First-principles data

## RbCuMnTe$_2$ (Imm2), neutral tellurium antisite on the manganese site (TeMn), 30 atoms per supercell
hybrid DFT (HSE06) results
calculated widest band gap in the vicinity of the Fermi level: 0.942 eV
calculated electronic gap between occupied and empty levels: 0.942 eV
total spin moment m$_s$ of the cell: 5 μ_B
maximum site-projected spin moment: 4.351 μ_B

## Ga$_7$AlP$_4$As$_4$ (P3m1)
DFT (PBEsol) results
calculated widest band gap in the vicinity of the Fermi level: 0.832 eV
calculated electronic gap between occupied and empty levels: 0.832 eV

## Li$_4$Mg$_2$SiGe (Cmm2), neutral fluorine interstitial ($\mathrm{F_{i}}$), 32 atoms per supercell
hybrid DFT (HSE06) results
calculated widest band gap in the vicinity of the Fermi level: 0.241 eV
calculated electronic gap between occupied and empty levels: 0.000 eV

## Mg$_2$CdZnO$_4$ (P$\bar{4}$m2), neutral cadmium antisite on the zinc site (CdZn), 32 atoms per supercell
DFT-LDA results
calculated widest band gap in the vicinity of the Fermi level: 1.280 eV
calculated electronic gap between occupied and empty levels: 1.280 eV